Calculated properties

1. pyrite-type GeN2, C-on-N substitution, substituted fraction x = 1/16: mBEEF (remark: doubtful: it includes the strain energy of another functional's geometry) substitution energy E_sub 1.37 eV